inverse trirutile Cr2WO6 (P42/mnm) | r2SCAN+rVV10 | shear modulus: 112 GPa | Young's modulus: 292 GPa